DFT-r2SCAN predicts that YZr2F11 [Ibam] has a rms displacement at 298 K (Y, a) of 0.069 Å, a rms displacement at 298 K (Y, b) of 0.066 Å, a rms displacement at 298 K (Y, c) of 0.066 Å, a rms displacement at 298 K (Zr, a) of 0.054 Å, a rms displacement at 298 K (Zr, b) of 0.058 Å and a rms displacement at 298 K (Zr, c) of 0.079 Å.
r2SCAN+U predicts that V2CaO4 [P21/c, #14] has a rms displacement at 298 K (O, a) of 0.066 Å, a rms displacement at 298 K (O, b) of 0.068 Å and a rms displacement at 298 K (O, c) of 0.069 Å.
DFT-r2SCAN predicts that WLu6O12 [R-3, #148] has a rms displacement at 298 K (Lu, c) of 0.064 Å, a rms displacement at 298 K (Lu, perpendicular to c) of 0.068 Å, a rms displacement at 298 K (W, c) of 0.056 Å, a rms displacement at 298 K (W, perpendicular to c) of 0.055 Å, a rms displacement at 298 K (O, c) of 0.076 Å and a rms displacement at 298 K (O, perpendicular to c) of 0.081 Å.
r2SCAN+rVV10 predicts that CeLa3Rb4Se8 [R-3m, #166] has a rms displacement at 298 K (Se, c) of 0.107 Å and a rms displacement at 298 K (Se, perpendicular to c) of 0.104 Å.